Calculated properties

At the Boltzmann equation in PET-MAD, on a structure that the potential relaxed and DFT didn't level, AlGeTaO6 in P42nm (temperature: 300) shows a ratio of coherences' conductivity κC to total lattice thermal conductivity at 300 K (Boltzmann equation, machine-learned force field) of 4.06 %, a four-phonon scattering fraction for heat-carrying phonons at 300 K (BTE, MLIP) of 2.9 %, a phonon MFP at 50% of cumulative κL at 300 K from the Boltzmann transport equation with an MLIP of 52.1 nm, a BTE-calculated a-axis lattice thermal conductivity κL at T = 300 K using a machine learning potential (MLP) of 12.78 W/(m·K), a lattice thermal conductivity along the b axis at 300 K from the Boltzmann transport equation with a machine-learning potential of 12.78 W/(m·K) and a c-axis lattice thermal conductivity at 300 K from the Boltzmann transport equation with a machine-learned potential of 10.62 W/(m·K). According to Boltzmann equation in PET-MAD, on a structure that the potential relaxed and DFT didn't, MgHf3TiTaCo5Sb6 in P3m1 (temperature: 300) has a ratio of coherences' conductivity κC to total lattice thermal conductivity at 300 K (Boltzmann equation, machine-learned force field) of 3.85 %, a four-phonon scattering fraction for heat-carrying phonons at 300 K (BTE, MLIP) of 4.0 %, a phonon MFP at 50% of cumulative κL at 300 K from the Boltzmann transport equation with an MLIP of 40.8 nm, a BTE-calculated a-axis lattice thermal conductivity κL at T = 300 K using a machine learning potential (MLP) of 6.39 W/(m·K), a lattice thermal conductivity along the b axis at 300 K from the Boltzmann transport equation with a machine-learning potential of 6.39 W/(m·K) and a c-axis lattice thermal conductivity at 300 K from the Boltzmann transport equation with a machine-learned potential of 1.83 W/(m·K). According to Boltzmann equation in PET-OMat, on a structure that the potential relaxed and DFT didn't, Ni5Mg6O12 in P3121, no. 152 (temperature: 300) has a ratio of coherences' conductivity κC to total lattice thermal conductivity at 300 K (Boltzmann equation, machine-learned force field) of 21.33 %, a four-phonon scattering fraction for heat-carrying phonons at 300 K (BTE, MLIP) of 6.6 %, a phonon MFP at 50% of cumulative κL at 300 K from the Boltzmann transport equation with an MLIP of 33.0 nm, a BTE-calculated a-axis lattice thermal conductivity κL at T = 300 K using a machine learning potential (MLP) of 5.41 W/(m·K), a lattice thermal conductivity along the b axis at 300 K from the Boltzmann transport equation with a machine-learning potential of 5.41 W/(m·K) and a c-axis lattice thermal conductivity at 300 K from the Boltzmann transport equation with a machine-learned potential of 4.75 W/(m·K). At the Boltzmann equation in PET-MAD, on a structure that the potential relaxed and DFT didn't level, Sn18Ge5 in I-43m, no. 217 (temperature: 300) shows a ratio of coherences' conductivity κC to total lattice thermal conductivity at 300 K (Boltzmann equation, machine-learned force field) of 2.67 %, a four-phonon scattering fraction for heat-carrying phonons at 300 K (BTE, MLIP) of 16.5 %, a phonon MFP at 50% of cumulative κL at 300 K from the Boltzmann transport equation with an MLIP of 239.6 nm, a BTE-calculated a-axis lattice thermal conductivity κL at T = 300 K using a machine learning potential (MLP) of 4.79 W/(m·K), a lattice thermal conductivity along the b axis at 300 K from the Boltzmann transport equation with a machine-learning potential of 4.79 W/(m·K) and a c-axis lattice thermal conductivity at 300 K from the Boltzmann transport equation with a machine-learned potential of 4.79 W/(m·K). According to Boltzmann equation in PET-MAD, on a structure that the potential relaxed and DFT didn't, Mg6As3P in P-3m1, no. 164 (temperature: 300) has a ratio of coherences' conductivity κC to total lattice thermal conductivity at 300 K (Boltzmann equation, machine-learned force field) of 21.08 %, a four-phonon scattering fraction for heat-carrying phonons at 300 K (BTE, MLIP) of 13.2 %, a phonon MFP at 50% of cumulative κL at 300 K from the Boltzmann transport equation with an MLIP of 18.7 nm, a BTE-calculated a-axis lattice thermal conductivity κL at T = 300 K using a machine learning potential (MLP) of 1.69 W/(m·K), a lattice thermal conductivity along the b axis at 300 K from the Boltzmann transport equation with a machine-learning potential of 1.69 W/(m·K) and a c-axis lattice thermal conductivity at 300 K from the Boltzmann transport equation with a machine-learned potential of 1.78 W/(m·K). According to Boltzmann equation in PET-MAD, on a structure that the potential relaxed and DFT didn't, SnCdCu2Se2S2 in Fmm2, no. 42 (temperature: 300) has a ratio of coherences' conductivity κC to total lattice thermal conductivity at 300 K (Boltzmann equation, machine-learned force field) of 3.00 %, a four-phonon scattering fraction for heat-carrying phonons at 300 K (BTE, MLIP) of 21.0 %, a phonon MFP at 50% of cumulative κL at 300 K from the Boltzmann transport equation with an MLIP of 141.8 nm, a BTE-calculated a-axis lattice thermal conductivity κL at T = 300 K using a machine learning potential (MLP) of 4.03 W/(m·K), a lattice thermal conductivity along the b axis at 300 K from the Boltzmann transport equation with a machine-learning potential of 4.09 W/(m·K) and a c-axis lattice thermal conductivity at 300 K from the Boltzmann transport equation with a machine-learned potential of 4.00 W/(m·K). According to Boltzmann equation in PET-MAD, on a structure that the potential relaxed and DFT didn't, Nb3LaO6 in P6322, no. 182 (temperature: 300) has a ratio of coherences' conductivity κC to total lattice thermal conductivity at 300 K (Boltzmann equation, machine-learned force field) of 1.00 %, a four-phonon scattering fraction for heat-carrying phonons at 300 K (BTE, MLIP) of 3.0 %, a phonon MFP at 50% of cumulative κL at 300 K from the Boltzmann transport equation with an MLIP of 27.1 nm, a BTE-calculated a-axis lattice thermal conductivity κL at T = 300 K using a machine learning potential (MLP) of 18.67 W/(m·K), a lattice thermal conductivity along the b axis at 300 K from the Boltzmann transport equation with a machine-learning potential of 18.67 W/(m·K) and a c-axis lattice thermal conductivity at 300 K from the Boltzmann transport equation with a machine-learned potential of 6.30 W/(m·K). At the Boltzmann equation in PET-MAD, on a structure that the potential relaxed and DFT didn't level, AlGaFe3Si3 in P-1, no. 2 (temperature: 300) shows a ratio of coherences' conductivity κC to total lattice thermal conductivity at 300 K (Boltzmann equation, machine-learned force field) of 4.00 %, a four-phonon scattering fraction for heat-carrying phonons at 300 K (BTE, MLIP) of 4.0 %, a phonon MFP at 50% of cumulative κL at 300 K from the Boltzmann transport equation with an MLIP of 41.9 nm, a BTE-calculated a-axis lattice thermal conductivity κL at T = 300 K using a machine learning potential (MLP) of 9.35 W/(m·K), a lattice thermal conductivity along the b axis at 300 K from the Boltzmann transport equation with a machine-learning potential of 9.15 W/(m·K) and a c-axis lattice thermal conductivity at 300 K from the Boltzmann transport equation with a machine-learned potential of 8.04 W/(m·K). According to Boltzmann equation in PET-MAD, on a structure that the potential relaxed and DFT didn't, Cu2BaO4 in Fmmm, no. 69 (temperature: 300) has a ratio of coherences' conductivity κC to total lattice thermal conductivity at 300 K (Boltzmann equation, machine-learned force field) of 3.00 %, a four-phonon scattering fraction for heat-carrying phonons at 300 K (BTE, MLIP) of 11.0 %, a phonon MFP at 50% of cumulative κL at 300 K from the Boltzmann transport equation with an MLIP of 14.0 nm, a BTE-calculated a-axis lattice thermal conductivity κL at T = 300 K using a machine learning potential (MLP) of 3.80 W/(m·K), a lattice thermal conductivity along the b axis at 300 K from the Boltzmann transport equation with a machine-learning potential of 4.77 W/(m·K) and a c-axis lattice thermal conductivity at 300 K from the Boltzmann transport equation with a machine-learned potential of 26.13 W/(m·K). According to Boltzmann equation in PET-MAD, on a structure that the potential relaxed and DFT didn't, MgSiN2 in Pna21, no. 33 (temperature: 300) has a ratio of coherences' conductivity κC to total lattice thermal conductivity at 300 K (Boltzmann equation, machine-learned force field) of 0.66 %, a four-phonon scattering fraction for heat-carrying phonons at 300 K (BTE, MLIP) of 2.0 %, a phonon MFP at 50% of cumulative κL at 300 K from the Boltzmann transport equation with an MLIP of 181.2 nm, a BTE-calculated a-axis lattice thermal conductivity κL at T = 300 K using a machine learning potential (MLP) of 47.62 W/(m·K), a lattice thermal conductivity along the b axis at 300 K from the Boltzmann transport equation with a machine-learning potential of 51.20 W/(m·K) and a c-axis lattice thermal conductivity at 300 K from the Boltzmann transport equation with a machine-learned potential of 51.71 W/(m·K). According to Boltzmann equation in PET-MAD, on a structure that the potential relaxed and DFT didn't, ZnMg5Sb3As in P3m1, no. 156 (temperature: 300) has a ratio of coherences' conductivity κC to total lattice thermal conductivity at 300 K (Boltzmann equation, machine-learned force field) of 32.77 %, a four-phonon scattering fraction for heat-carrying phonons at 300 K (BTE, MLIP) of 12.4 %, a phonon MFP at 50% of cumulative κL at 300 K from the Boltzmann transport equation with an MLIP of 3.9 nm, a BTE-calculated a-axis lattice thermal conductivity κL at T = 300 K using a machine learning potential (MLP) of 0.71 W/(m·K), a lattice thermal conductivity along the b axis at 300 K from the Boltzmann transport equation with a machine-learning potential of 0.71 W/(m·K) and a c-axis lattice thermal conductivity at 300 K from the Boltzmann transport equation with a machine-learned potential of 0.67 W/(m·K). According to Boltzmann equation in PET-MAD, on a structure that the potential relaxed and DFT didn't, Ca2Pt3O8 in R-3m (temperature: 300) has a ratio of coherences' conductivity κC to total lattice thermal conductivity at 300 K (Boltzmann equation, machine-learned force field) of 1.14 %, a four-phonon scattering fraction for heat-carrying phonons at 300 K (BTE, MLIP) of 2.7 %, a phonon MFP at 50% of cumulative κL at 300 K from the Boltzmann transport equation with an MLIP of 105.1 nm, a BTE-calculated a-axis lattice thermal conductivity κL at T = 300 K using a machine learning potential (MLP) of 26.85 W/(m·K), a lattice thermal conductivity along the b axis at 300 K from the Boltzmann transport equation with a machine-learning potential of 26.85 W/(m·K) and a c-axis lattice thermal conductivity at 300 K from the Boltzmann transport equation with a machine-learned potential of 14.20 W/(m·K). According to Boltzmann equation in PET-MAD, on a structure that the potential relaxed and DFT didn't, GaInCuAgTe4 in I-4, no. 82 (temperature: 300) has a ratio of coherences' conductivity κC to total lattice thermal conductivity at 300 K (Boltzmann equation, machine-learned force field) of 1.89 %, a four-phonon scattering fraction for heat-carrying phonons at 300 K (BTE, MLIP) of 17.2 %, a phonon MFP at 50% of cumulative κL at 300 K from the Boltzmann transport equation with an MLIP of 102.3 nm, a BTE-calculated a-axis lattice thermal conductivity κL at T = 300 K using a machine learning potential (MLP) of 3.61 W/(m·K), a lattice thermal conductivity along the b axis at 300 K from the Boltzmann transport equation with a machine-learning potential of 3.61 W/(m·K) and a c-axis lattice thermal conductivity at 300 K from the Boltzmann transport equation with a machine-learned potential of 3.35 W/(m·K). According to Boltzmann equation in PET-MAD, on a structure that the potential relaxed and DFT didn't, Au4HgMgO8 in P2/c, no. 13 (temperature: 300) has a ratio of coherences' conductivity κC to total lattice thermal conductivity at 300 K (Boltzmann equation, machine-learned force field) of 19.46 %, a four-phonon scattering fraction for heat-carrying phonons at 300 K (BTE, MLIP) of 13.3 %, a phonon MFP at 50% of cumulative κL at 300 K from the Boltzmann transport equation with an MLIP of 7.9 nm, a BTE-calculated a-axis lattice thermal conductivity κL at T = 300 K using a machine learning potential (MLP) of 2.18 W/(m·K), a lattice thermal conductivity along the b axis at 300 K from the Boltzmann transport equation with a machine-learning potential of 2.06 W/(m·K) and a c-axis lattice thermal conductivity at 300 K from the Boltzmann transport equation with a machine-learned potential of 2.12 W/(m·K). According to Boltzmann equation in PET-MAD, on a structure that the potential relaxed and DFT didn't, CuBSe2 in I-42d, no. 122 (temperature: 300) has a ratio of coherences' conductivity κC to total lattice thermal conductivity at 300 K (Boltzmann equation, machine-learned force field) of 3.01 %, a four-phonon scattering fraction for heat-carrying phonons at 300 K (BTE, MLIP) of 8.9 %, a phonon MFP at 50% of cumulative κL at 300 K from the Boltzmann transport equation with an MLIP of 78.5 nm, a BTE-calculated a-axis lattice thermal conductivity κL at T = 300 K using a machine learning potential (MLP) of 6.25 W/(m·K), a lattice thermal conductivity along the b axis at 300 K from the Boltzmann transport equation with a machine-learning potential of 6.25 W/(m·K) and a c-axis lattice thermal conductivity at 300 K from the Boltzmann transport equation with a machine-learned potential of 6.93 W/(m·K). At the Boltzmann equation in PET-MAD, on a structure that the potential relaxed and DFT didn't level, Sr2SiO4 in Pna21, no. 33 (temperature: 300) shows a ratio of coherences' conductivity κC to total lattice thermal conductivity at 300 K (Boltzmann equation, machine-learned force field) of 60.00 %, a four-phonon scattering fraction for heat-carrying phonons at 300 K (BTE, MLIP) of 13.0 %, a phonon MFP at 50% of cumulative κL at 300 K from the Boltzmann transport equation with an MLIP of 2.7 nm, a BTE-calculated a-axis lattice thermal conductivity κL at T = 300 K using a machine learning potential (MLP) of 1.04 W/(m·K), a lattice thermal conductivity along the b axis at 300 K from the Boltzmann transport equation with a machine-learning potential of 0.77 W/(m·K) and a c-axis lattice thermal conductivity at 300 K from the Boltzmann transport equation with a machine-learned potential of 0.91 W/(m·K).